{"compound": "Y6NiCu5Si6", "space_group": "P-62m", "method": "PBEsol", "volume [Å³/atom]": 17.9}
{"compound": "(NH4)3Si4H8Cl3", "space_group": "P2", "method": "r2SCAN+rVV10", "volume [Å³/atom]": 11.1}
{"compound": "SrMgSbAs", "space_group": "P4/nmm", "method": "r2SCAN", "photon-energy span of the hyperbolic band [eV]": 1.56, "C* value in CIELAB colour space": 16, "CIE 1976 lightness (L*)": 53, "a* (redness/greenness)": 13, "CIE 1976 colour parameter b*": -8, "minimum principal-axis plasma energy ħω_p,min [eV]": 0.18}
{"compound": "ZnBe₄S₅", "space_group": "P2₁", "method": "perturbation theory (r2SCAN)", "electronic contribution to the dielectric constant as entered in AMSET": 5.1}
{"compound": "AgS₂", "space_group": "Pa3̄", "method": "r2SCAN", "E_f [eV/atom]": -0.08}
{"compound": "LaAlPb", "space_group": "I4₁md", "method": "r2SCAN", "calculated density [g/cc]": 7.33, "atomization energy per atom [eV/atom]": 3.96, "density of states at the Fermi level [per eV per atom]": 0.289}
{"compound": "ScNb₃S₈", "space_group": "P3̄m1", "method": "r2SCAN", "minimum principal-axis plasma energy ħω_p,min [eV]": 0.75, "planar-surface αs [%]": 65, "daylight transmittance at a film thickness of 200 nm [%]": 0.0}
{"compound": "Ba2InAlO5", "space_group": "P63/mmc", "method": "r2SCAN", "calculated EP at the smallest direct gap [eV]": 0.59}
{"compound": "Hf₂TcOs", "space_group": "Fm3̄m", "method": "r2SCAN", "phonon-limited resistivity at room temperature along the most conductive direction (r2SCAN) [μΩ cm]": 8.56, "resistivity anisotropy ρ_max/ρ_min (r2SCAN)": 1, "phonon-limited resistivity at 77 K from the Ziman formula (r2SCAN) [μΩ cm]": 1.21, "r2SCAN phonon-limited TCR at room temperature [% per K]": 0.36, "Drude scattering time τ at room temperature [fs]": 15.2, "intraband plasma energy at the r2SCAN level [eV]": 6.13}
{"compound": "Li₂CuVO₄", "space_group": "I4̄2m", "method": "HSE06", "calculated bandgap [eV]": 2.38}
{"compound": "Ca₂Al₄TeSe₇", "space_group": "Pm", "method": "r2SCAN", "net spin moment [μ_B/atom]": 0.00}
{"compound": "YbNiH₃", "space_group": "Pm3̄m", "method": "phonons alone in r2SCAN, at 300 K", "electron MFP at room temperature from r²SCAN [nm]": 28.3}
{"compound": "NbNS", "space_group": "P21/m", "method": "HSE06", "calculated bandgap [eV]": 1.08}
{"compound": "Nb₃GeC", "space_group": "Cmcm", "system": "(130) face", "method": "r2SCAN", "workfunction [eV]": 4.27}
{"compound": "KNaSiF₆", "space_group": "F4̄3m", "method": "HSE06", "calculated bandgap [eV]": 9.84}
{"compound": "Rb2Hg2PdBr8", "space_group": "C2/m", "method": "r2SCAN+rVV10", "principal component of the electric field gradient at the bromine nucleus [10²¹ V/m²]": 45.74, "bromine quadrupole asymmetry parameter": 0.10, "⁷⁹Br NQR frequency [MHz]": 170.97, "CQ(⁷⁹Br) [MHz]": 341.43}
{"compound": "2H-WSeS", "method": "r2SCAN+D4", "net spin moment [μ_B/atom]": 0.00}
{"compound": "ScMgPt₂", "space_group": "P4/mmm", "method": "r2SCAN", "calculated density [g/cc]": 11.48, "formation energy ΔEcp relative to the most competing phases [meV per atom]": -17, "atomization energy per atom [eV/atom]": 5.41, "density of states at the Fermi level [per eV per atom]": 0.32}
{"compound": "SrRh₆SiSb₃", "space_group": "P6̄m2", "method": "r2SCAN", "net spin moment [μ_B/atom]": 0.00}
{"compound": "Nd₂Ni₃As₄", "space_group": "P4̄m2", "method": "a learned potential, at 300 K with vibrations, on a structure that the potential relaxed and DFT didn't", "vibrationally corrected equilibrium volume at room temperature (machine learning interatomic potential) [Å³/atom]": 17.78}
{"compound": "SrAg₂Tl", "space_group": "Imma", "method": "r2SCAN", "net spin moment [μ_B/atom]": 0.00}
{"compound": "YP₂O₆F", "space_group": "Cmcm", "method": "r2SCAN", "volume [Å³/atom]": 13.1}
{"compound": "Pd₂PtCd", "space_group": "P4/mmm", "method": "r2SCAN", "calculated density [g/cc]": 13.57, "formation energy ΔEcp relative to the most competing phases [meV per atom]": 24, "atomization energy per atom [eV/atom]": 4.01, "density of states at the Fermi level [per eV per atom]": 0.84}
{"compound": "LiIrGa₂", "space_group": "Fm3̄m", "method": "r2SCAN", "calculated density [g/cc]": 10.27, "atomization energy per atom [eV/atom]": 4.13, "density of states at the Fermi level [per eV per atom]": 0.36}